Simulation summary

- ZrGeO4 [I41/a], Ge 3d5/2 core level: hybrid DFT (HSE06) VBM-referenced binding energy (BE) 28.30 eV
- Ca₃TaN₃ [Cmcm], Ca(2p) photoemission peak, reference: calcium, in space group 225: DFT (r2SCAN) VBM-referenced binding energy (BE) 345.24 eV, core-level binding energy shift -0.96 eV, core-level shift excluding final-state screening -2.44 eV, final-state contribution to the core-level shift 1.47 eV
- chalcopyrite-type zinc tin antimonide, Sb(3d) photoemission peak, reference: antimony, in space group 166: DFT (r2SCAN) VBM-referenced binding energy (BE) 527.83 eV, core-level binding energy shift -0.37 eV, core-level shift excluding final-state screening -0.68 eV, final-state contribution to the core-level shift 0.31 eV
- InAl3As4 [P-43m], As 3d core level, reference: arsenic, in space group 166: DFT (r2SCAN) VBM-referenced binding energy (BE) 39.93 eV, core-level binding energy shift -1.77 eV, core-level shift excluding final-state screening -2.23 eV, final-state contribution to the core-level shift 0.46 eV
- beta-Li3TaO4 [C2/c], O 1s core level: hybrid DFT (HSE06) VBM-referenced binding energy (BE) 526.40 eV
- tetragonal beta-bismuth(III) oxide, Bi(4f7/2) photoemission peak: hybrid DFT (HSE06) VBM-referenced binding energy (BE) 155.24 eV
- Ag₂GeS₃ [Cmc2₁], Ge(3d5/2) photoemission peak: hybrid DFT (HSE06) VBM-referenced binding energy (BE) 29.86 eV
- cubic PZO [Pm3̄m], O(1s) photoemission peak: hybrid DFT (HSE06) VBM-referenced binding energy (BE) 526.09 eV
- copper zinc silicon sulfide (Cu₂ZnSiS₄) [Pmn2₁], Si(2p3/2) photoemission peak: hybrid DFT (HSE06) VBM-referenced binding energy (BE) 100.75 eV
- MgZn₇O₈ [Cm], Mg(2p) photoemission peak, reference: magnesium, in space group 194: DFT (r2SCAN) VBM-referenced binding energy (BE) 48.03 eV, core-level binding energy shift -1.47 eV, core-level shift excluding final-state screening -3.57 eV, final-state contribution to the core-level shift 2.10 eV
- chalcopyrite zinc silicon arsenide, Si(2p) photoemission peak, reference: silicon, in space group 227: DFT (r2SCAN) VBM-referenced binding energy (BE) 99.95 eV, core-level binding energy shift 1.16 eV, core-level shift excluding final-state screening 1.20 eV, final-state contribution to the core-level shift -0.04 eV
- scheelite-type barium tungstate [I4₁/a], O(1s) photoemission peak, reference: IrO2, in space group 136: DFT (r2SCAN) VBM-referenced binding energy (BE) 527.94 eV, core-level binding energy shift -2.06 eV, core-level shift excluding final-state screening -3.74 eV, final-state contribution to the core-level shift 1.68 eV
- AgPS₃ [C2/m], P(2p3/2) photoemission peak: hybrid DFT (HSE06) VBM-referenced binding energy (BE) 131.19 eV
- kusachiite (copper bismuth oxide), O(1s) photoemission peak, reference: IrO2, in space group 136: DFT (r2SCAN) VBM-referenced binding energy (BE) 528.83 eV, core-level binding energy shift -1.17 eV, core-level shift excluding final-state screening -1.87 eV, final-state contribution to the core-level shift 0.70 eV
- Y₃RuO₇ [C222₁], Ru(3d5/2) photoemission peak: hybrid DFT (HSE06) VBM-referenced binding energy (BE) 280.50 eV
- Ag₂S₃ [Fdd2], S(2p3/2) photoemission peak: hybrid DFT (HSE06) VBM-referenced binding energy (BE) 162.41 eV
- monoclinic gadolinia [C2/m], O(1s) photoemission peak, reference: IrO2, in space group 136: DFT (r2SCAN) VBM-referenced binding energy (BE) 527.49 eV, core-level binding energy shift -2.51 eV, core-level shift excluding final-state screening -3.86 eV, final-state contribution to the core-level shift 1.36 eV
- antiperovskite Ca3SnO [Pm-3m], Sn 3d5/2 core level: hybrid DFT (HSE06) VBM-referenced binding energy (BE) 481.68 eV
- BaCu₂O₂ [I4₁/amd], Cu(2p3/2) photoemission peak: hybrid DFT (HSE06) VBM-referenced binding energy (BE) 929.64 eV
- In4As3P [P-43m], P 2p core level, reference: CoP, in space group 62: DFT (r2SCAN) VBM-referenced binding energy (BE) 127.79 eV, core-level binding energy shift -1.71 eV, core-level shift excluding final-state screening -1.92 eV, final-state contribution to the core-level shift 0.21 eV
- Ge₂SeS [P2₁/m], Se(3d) photoemission peak, reference: 2H-NbSe2, in space group 194: DFT (r2SCAN) VBM-referenced binding energy (BE) 53.78 eV, core-level binding energy shift 0.68 eV, core-level shift excluding final-state screening 0.42 eV, final-state contribution to the core-level shift 0.26 eV
- TiSn3O8 [Immm], Ti 2p core level, reference: titanium, in space group 194: DFT (r2SCAN) VBM-referenced binding energy (BE) 456.11 eV, core-level binding energy shift 2.31 eV, core-level shift excluding final-state screening 0.49 eV, final-state contribution to the core-level shift 1.82 eV
- SrBi₂O₆ [P3̄1m], Bi(4f7/2) photoemission peak: hybrid DFT (HSE06) VBM-referenced binding energy (BE) 154.43 eV
- orthorhombic-I hafnia, Hf(4f7/2) photoemission peak: hybrid DFT (HSE06) VBM-referenced binding energy (BE) 13.55 eV